First-principles data

r2SCAN+D3(BJ) predicts that a 2D slab of Sn2S2SeTe [Pm, No. 6] (layer count 1) has a cleavage energy of 0.30 J/m². vdW-DF2 predicts that a 2D slab of SbSe2 [P-3m1, No. 164] (2L) has a cleavage energy of 0.33 J/m². SevenNet-0+D3(BJ) (machine-learned potential) gives a 2D slab of NbO2I [Pnma, No. 62] (2L) a cleavage energy of 0.26 J/m². optB88-vdW gives a 2D slab of Hf2SnSe6 [C2/m, No. 12] (layer count 1) a cleavage energy of 0.35 J/m². LDA predicts that a 2D slab of Zr4S7Se [Cm, No. 8] (3L) has a cleavage energy of 0.35 J/m². HSE06+D3 predicts that a 2D slab of Hf3Zr2S4Se6 [Cm, No. 8] (layer count 1) has a cleavage energy of 0.24 J/m². HSE06+D3 gives a 2D slab of ZnSbI [Cmcm, No. 63] (2L) a cleavage energy of 0.14 J/m². r2SCAN+D3(BJ) predicts that a 2D slab of Mg2VBr6 [C2/m, No. 12] (layer count 1) has a cleavage energy of 0.21 J/m². r2SCAN+D3(BJ) gives a 2D slab of TiSbSe4 [C2/m, No. 12] (layer count 1) a cleavage energy of 0.34 J/m². HSE06+D3 gives a 2D slab of HfZrSSe3 [Cm, No. 8] (3L) a cleavage energy of 0.25 J/m². rVV10 gives a 2D slab of Sn4GeSSe9 [Cm, No. 8] (layer count 1) a cleavage energy of 0.39 J/m². rVV10 gives a 2D slab of CrGaSe3 [Cmc2_1, No. 36] (2L) a cleavage energy of 0.39 J/m². rev-vdW-DF2 gives a 2D slab of Lu2SnCl2 [P-3m1, No. 164] (layer count 1) a cleavage energy of 0.21 J/m². rVV10 predicts that a 2D slab of Hf2TaSn2Se10 [C2/m, No. 12] (2L) (remark: doubtful: the cells may differ in a second way, such as a distortion that only some of them made, so their differences needn't come from the stated change) has a cleavage energy of 0.38 J/m². MACE-MPA-0+D3(BJ) (machine-learned potential) predicts that a 2D slab of BiSF [Pnma, No. 62] (2L) has a cleavage energy of 0.86 J/m². r2SCAN+D3(BJ) gives a 2D slab of InTe [R-3m, No. 166] (3L) a cleavage energy of 0.25 J/m².